Calculated properties

Calculations on a B atom (in BF2; bonded to 2 F, and to N of the surface) of reacted BF3 (split into BF2 (on Al and N) and F (on Al)) on bare AlN(10-10) (coverage 1.08 per nm²) with PBEsol ΔSCF on r2SCAN+rVV10 geometries (remark: its lab check passed, but had no case like this; other products may be lower; less sure, as electrons probably drifted into a level that the hole pulls down) yield a B 1s BE (vs. E_vac of the adsorbate-free surface, one-point calibration to experiment) of 199.05 eV.
Calculations on adsorbed Al(C2H5)I → adsorbed Al(C2H5) + adsorbed I on η2-CuAl(001) with Al/Cu termination, lattice axes labelled so that b < c < a with r2SCAN+rVV10//rev-vdW-DF2 (remark: the same calculation in rev-vdW-DF2 missed its lab check; the saddle has no imaginary mode on a rigid slab) yield an activation energy (Ea) relative to the adsorbed reactant state of 0.25 eV.
Calculations on a β-Ga2O3(100) slab in vacuum (6 cation layers, bulk space group C2/m) (orientation referred to a 12.2 × 3.0 × 5.8 Å cell, 2×1 in-plane repeat, clean slab, 2 Mg replacing Ga and 1 O vacancy per 35 Å² lateral cell, dopants in the central slab layers) with r2SCAN+rVV10 (remark: not checked against measurements) yield a solution energy (taking up rock-salt MgO and giving off β-Ga2O3) of 1.072 eV per Mg and an absolute difference in vacuum-level step between the doped and undoped films of 0.15 eV.
With LAK on r2SCAN geometries, we obtain for Be-substituted AlSb (F-43m, 1.56% Be occupancy on the Al site, 2.7×10²⁰ cm⁻³) (ordered neutral dopants, r2SCAN+rVV10 lattice parameters of the pristine host, spin-orbit coupling neglected) (remark: the same calculation in HSE06 missed its lab check) a theoretical change in Eg with doping (host-like valence edge to host-like conduction edge) of -0.018 eV.
Calculations on an added nitrogen atom in amorphous Ta50Si20N30 (in one cell, at the highest saddle of the easiest endless path, with nearby atoms Si 1.70, Si 1.78, Ta 2.11, Ta 2.19 Å away, without zero-point energy) with RPBE on rescaled r2SCAN geometries (remark: not checked against measurements; exchange with the host's own atoms wasn't searched, and may be easier; for H in metallic glasses such barriers are mostly above the measured ones; a learned potential made the glass) yield a permeability activation energy EΦ per atom referenced to N2(g) of 1.24 eV.
Calculations on ZrS2 (No. 164) (1T-type polytype) with optB88-vdW yield an a of 3.678 angstrom and a lattice constant c of 5.863 angstrom. When it is measured, a = 3.68, c = 5.85 Å (CdI2 type).
Calculations on F in an interstitial site at the commensurate IrAl(110)/low-quartz SiO2(0001) interface with O termination on the SiO2 side (solute coverage 1 atom per 1.27 nm², 10:6 coincidence cell, 0° rotation, SiO2 strained 1.4% and -0.6%) with r²SCAN (remark: not checked against measurements; an idealized interface, with no sites tried inside the SiO2; the partner has distorted; the host has moments that may be an artifact) yield an interstitial segregation energy from bulk IrAl at the lowest-energy segregation site (negative if exothermic) of -5.69 eV.
With r²SCAN, we obtain for H_i in the interface region of Al2O3 on As-terminated GaAs(001) (2.4 Å into the GaAs from interface 2, the lower As-terminated (001) face of GaAs against Al2O3, bonded to 1 As at charge +1, bonded to 1 Ga at charge -1, Fermi level at the VBM of GaAs, against H2 molecules) (remark: one site in one model; its depth differs with its charge; not checked against measurements) an E_form(q = +1) of 0.00 eV and an E_form(q = -1) of 1.68 eV.
Calculations on As on C's site next to Be on C's site in C (Fd-3m) (charge -1, atom: Be with 3 C at 1.61 Å and 1 As at 1.81 Å, part of the defect) with r2SCAN ΔSCF (remark: such values missed their lab check, which had only other elements; one k-point can split like atoms by about 0.3 eV; functionals differ on Be's initial-state shifts) yield an initial-state term of ΔEB(Be 1s) (reference: Be on the C site, defect charge -2) of 1.87 eV and a final-state contribution to the Be 1s core-level shift relative to Be on the C site in charge state -2 of -0.25 eV.
With harmonic transition-state theory on r2SCAN+rVV10//rev-vdW-DF2, we obtain for the reaction Rh(cyclo[CCH2CH2CHCHCH2CH2CH])(Cp)* → Rh(Cp)* + cyclo[CCH2CH2CHCHCH2CH2CH]* on Rh(100) (remark: the same calculation in rev-vdW-DF2 missed its lab check on barriers; an adsorbate's ring lies on the surface, and has nearly left its metal; the barrier may be too low, as DFT didn't follow the whole path; the barrier may be far too high, as the path may not begin at the reactant's lowest pose) a 200 °C forward rate constant, log10(k/s⁻¹) of 3.8, a 300 °C forward rate constant, log10(k/s⁻¹) of 5.5 and a 400 °C forward rate constant, log10(k/s⁻¹) of 6.7.
With PBEsol ΔSCF on r2SCAN+rVV10 geometries, we obtain for a surface O atom (bonded to Hf, and to V of the adsorbate; 0.1 Å above the adsorbate-free surface's top heavy atom) beside the adsorbed product of the step O-H* + VOCl3 → O-VOCl2* + HCl on (-111)-oriented monoclinic HfO2 after surface hydroxylation (2.3 × 10¹⁴ terminal and 2.3 × 10¹⁴ bridging OH groups/cm²) (adsorption density 0.76 nm⁻²) (remark: its lab check passed, but had no case like this; the product may have lower forms) an O 1s BE (vs. E_vac of the adsorbate-free surface, one-point calibration to experiment) of 535.92 eV and an O 1s BE shift from the substrate signal of 0.57 eV.
Calculations on Ag-segregated Mo(110)/Ru(0001) coincidence interface (one solute atom per 1.05 nm², with Ru strained 3% and 0.9% to fit a 15:16 surface-cell match at 24.7° rotation) with PBEsol (remark: not checked against measurements; an idealized interface, with no sites tried inside the Ru) yield an E_seg at the most favorable segregation site, relative to a substitutional site in bulk Mo (negative if bound) of -0.63 eV.
With LDA on r2SCAN+rVV10 geometries, we obtain for a shorted capacitor of polar (Pca21) Hf0.5Zr0.5O2 (111) between Ru(0001) electrodes (6 cation planes thick, ordered alloy, hcp Ru strained to fit the film, abrupt single-domain model, polarization counted from cubic fluorite, with Ge in place of all the outermost cations at its top interface, polarized toward the top interface) (remark: not checked against measurements; the film became distorted at an interface) a shift in the top-electrode electron injection barrier, referenced to the stoichiometric interface of 0.28 eV.
Calculations on gaseous HfCl4(AsH3) (name: (arsine)tetrachlorohafnium) with G0W0@ωB97X-D3(BJ)//ωB97X-D3(BJ) (remark: not checked against measurements) yield a negative of the energy of occupied level 7 relative to vacuum, counted from the highest, degenerate levels grouped of 13.2 eV, a negative of the energy of occupied level 8 relative to vacuum, counted from the highest, degenerate levels grouped of 14.1 eV, a negative of the energy of occupied level 9 relative to vacuum, counted from the highest, degenerate levels grouped of 14.5 eV, a negative of the energy of occupied level 10 relative to vacuum, counted from the highest, degenerate levels grouped of 22.0 eV, a negative of the energy of occupied level 11 relative to vacuum, counted from the highest, degenerate levels grouped of 24.4 eV and a negative of the energy of occupied level 12 relative to vacuum, counted from the highest, degenerate levels grouped of 24.8 eV.
With rev-vdW-DF2, we obtain for H loss from adsorbed Ni(CH2CHCH2)2 to give Ni(CH2CHCH2)(CH2CHCH)* and H* on the Al/Ni termination of NiAl(110) after preadsorption of 6.4 CH3/nm² (surface cell area 0.94 nm²) (remark: the barrier may be far too high, as the path may not begin at the reactant's lowest pose) a C–H distance in the transition state, breaking bond of 1.68 angstrom, a transition-state imaginary-mode wavenumber with immobile slab atoms, sign dropped of 791 cm⁻¹, a net QTAIM charge on the adsorbate in the transition state of -0.89 e and a zero-point vibrational energy correction to the forward reaction barrier of -0.15 eV.
With PBEsol on r2SCAN geometries, we obtain for an extra P atom in amorphous WSi2 (relaxed from the largest voids, mean over sites) (remark: not checked against measurements; a learned potential made the glass) a solution energy with respect to elemental bulk P of -0.10 eV.